tetragonal IrCoSi [P4/nmm]; SevenNet-l3i5 (machine-learned potential); formation energy -0.51 eV per atom
AgCu4PtSn2 [Pmm2]; r2SCAN; formation energy -0.05 eV per atom
tetragonal Pt2Ag3 [I4/mmm]; LDA; formation energy 0.04 eV per atom
BaSrSb2O6 [Cm]; PBEsol; formation energy -2.09 eV per atom